r²SCAN+rVV10 run on clean monoclinic ZrO2(-111) slab, surface Zr atom (bonded to 6 O, and to O of the adsorbate; 1.3 Å below the adsorbate-free surface's top heavy atom; one of 2 alike) beside reacted acetic acid (split into C2H3O2 (on Zr) and H (on O)), adsorption density 0.75 nm⁻² (remark: other products may be lower) finished: min. Zr-O bond distance = 2.06 Å, longest Zr-O bond distance = 2.23 Å, interatomic distance of the Zr-O bond (substrate to adsorbate) = 2.19 Å